First-principles data

Task: estimate the DFT (LDA) result for a neutral N monovacancy (site 3 of 5) in Ga₄Al₂N₅P in Cm (36-atom supercell) (remark: doubtful).
Answer: net spin magnetic moment per cell 0.371 μ_B and largest local magnetic moment (spin contribution) 0.064 μ_B

Q: What does r2SCAN+SOC give for a (110)-oriented Pt₃Au surface in Pmmm (6.9 Å thick layer)?
A: The WF is 5.65 eV.

Task: estimate the DFT-r2SCAN result for ZrTi₂Ir₂RhIn₃ in Amm2.
Answer: average volume per atom 17.5 Å3/atom

Task: estimate the MS-PBEl result for Ag₂V₃S₆Se in P6̄2m (remark: doubtful: it includes the strain energy of another functional's geometry).
Answer: E_f -0.63 eV per atom

Task: estimate the r2SCAN+D4 result for the (11-20) surface of Hg3S2Se in P3m1 (6.3 Å film).
Answer: E_vac − E_CBM 4.60 eV

Task: estimate the DFT-r2SCAN result for neutral interstitial H in Ti₃TaAl₄ in C2/m (32-atom supercell).
Answer: N(E) within ~0.4 eV of EF 0.641 states/eV per atom

Task: estimate the PET-OMAD-S (machine-learned potential) result for a Ru atom occupying a Pt lattice site in PtTe in R3̄m (1 out of 14) (remark: doubtful: it includes the strain energy of another functional's geometry).
Answer: substitution energy 1.49 eV

Task: estimate the r2SCAN+D3(BJ) result for a neutral In monovacancy in InAl₅As₆ in C2 (48-atom supercell).
Answer: net spin magnetic moment per cell 3 μ_B and largest local magnetic moment (spin contribution) 0.326 μ_B

Q: What does DFT-HSE06 give for a neutral Pd vacancy (site 3 of 5) in CrPd14Te in P4/mmm (32-atom cell) (remark: doubtful)?
A: The net spin magnetic moment per cell is 3.823 μ_B.

Q: What does DFT-r2SCAN give for an O atom occupying a N lattice site in RaHN in I4mm (1 out of 8)?
A: The lattice constant a is 4.188 Å, the unit cell dimension c is 6.700 Å, the mean separation between the doped site and its nearest neighbour (NN) is 0.983 Å and the atomic volume change ΔΩ/Ω0 is 1.964 %.

Q: What does PET-OMat-S (machine-learned potential) give for KLi₂As in R3̄m?
A: The C44 is 6.94 GPa and the isotropic Poisson ratio (VRH) is 0.194.

Q: What does DFT-HSE06 give for a neutral Zr antisite on the Si site (site 4 of 4) in Zr₃NbSi₄C₈ in Pm (pure-element reservoirs, 32-atom supercell) (remark: doubtful: it includes the strain energy of another functional's geometry)?
A: The E_form is -0.15 eV.

Task: estimate the DFT-r2SCAN result for Ni₃PtAg₂Cu₂Al₈ in Fmm2.
Answer: volumetric mass density 7.024 g/cm^3, average nearest-neighbor distance 2.509 Å, lattice constant a 7.605 Å, cell length b 7.614 Å, unit cell dimension c 15.18 Å and mean separation ⟨d⟩ between platinum and its 12 closest neighbors 2.713 Å

Q: What does DFT-PBEsol give for a (001)-oriented BaAgSi surface in P2₁3 (6.8 Å thick layer)?
A: The surface energy σ is 0.82 J/m2.

Q: What does PET-OMat-S (machine-learned potential) give for Nb₄SiBi₂ in I4/mcm?
A: The average volume per atom is 20.3 Å3/atom.

Q: What does DFT-HSE06 give for a neutral Te monovacancy in MoSeTe in P6₃mc (24-atom supercell)?
A: The computed largest energy gap near the Fermi level is 0.647 eV and the computed occupied-unoccupied gap is 0.647 eV.

Task: estimate the SevenNet-0 (machine-learned potential) result for a neutral La monovacancy in LaIrRhSnP in P4/nmm (pure-element reservoirs, 30-atom supercell).
Answer: E_form 3.47 eV

Task: estimate the HSE12s result for Cr₄CoGaS₈ in F4̄3m (remark: doubtful).
Answer: computed largest energy gap near the Fermi level 1.160 eV

Q: What does SOGGA11 give for a neutral Al monovacancy (next to 3 Ag and 9 Al) in TiAgAl₃ in R3m (35-atom supercell)?
A: The N(E) within ~0.4 eV of EF is 0.614 states/eV per atom.

Q: What does DFT-PBEsol give for HfZrAg in I4mm?
A: The bulk modulus B is 119 GPa.

Q: What does DFT-r2SCAN give for neutral interstitial B in ScPt₆Al in P4/mmm (32-atom supercell)?
A: The N(E) within ~0.4 eV of EF is 0.460 states/eV per atom.

Q: What does DFT-r2SCAN give for the (110) surface of CaNbRh2 in P4/mmm (4.4 Å film)?
A: The WF is 3.50 eV.

Task: estimate the DFT-r2SCAN result for In substituting for Sn in VPd9Sn2 in P4/mmm (1 in 4) (remark: doubtful).
Answer: net spin magnetic moment per cell 2.424 μ_B

Task: estimate the DFT-PBEsol result for a (010)-oriented Ca₄AgCuN₂ surface in Amm2 (5.3 Å thick layer).
Answer: surface energy σ 1.16 J/m2

Task: estimate the DFT-HSE06 result for S substituting for As (site 2 of 4) in In3B2As4Sb in P1 (1 in 16).
Answer: computed largest energy gap near the Fermi level 0.587 eV and computed occupied-unoccupied gap 0.000 eV

Task: estimate the DFT-PBEsol result for S substituting for As (site 2 of 3) in CuSn2As3 in Cc (1 in 18).
Answer: substitution energy 0.02 eV

Task: estimate the DFT-r2SCAN result for a neutral Zn-on-W antisite in WRu2Zn in Fm-3m (32-atom cell, from the pure elements).
Answer: E_form 0.79 eV

Task: estimate the r2SCAN+rVV10 result for a Fe atom occupying a Zn lattice site in Hg₂Zn₂Se₃Te in P4̄m2 (1 out of 8).
Answer: net spin magnetic moment per cell 4.074 μ_B and largest local magnetic moment (spin contribution) 3.498 μ_B

Task: estimate the N12 result for a Mg atom occupying a Si lattice site in Co₂AlSi₂ in P3̄m1 (16.7% Mg-doped).
Answer: N(E) within ~0.4 eV of EF 0.537 states/eV per atom

Q: What does DFT-HSE06 give for the (110) surface of Na5H4F in C2/m (9.5 Å film)?
A: The surface energy σ is 0.58 J/m2.

Q: What does DFT-PBEsol give for a Ti atom occupying an Y lattice site in AlB2-type yttrium diboride (1 out of 8)?
A: The N(E) within ~0.4 eV of EF is 0.340 states/eV per atom.

Task: estimate the DFT-HSE06 result for Li₂La₄AgAuO₄Se₄ in I4̄2m.
Answer: formation energy referenced to the P4̄m2 phases of LiLa₂AgO₂Se₂ and LiLa₂AuO₂Se₂ -0.285 meV per atom